First-principles data

| Compound | Method | Segregation energy from the bulk [eV] | Shift of the electron barrier [eV] |
|---|---|---|---|
| As for Ge in the film (site 7, with 8 Ti and 1 Si as neighbours) at a contact of amorphous Ti0.62(Si,Ge)0.38 on Si0.5Ge0.5, sample 1 | r2SCAN (VASP, unrelaxed, k points: 2) | -1.35 | 0.000 |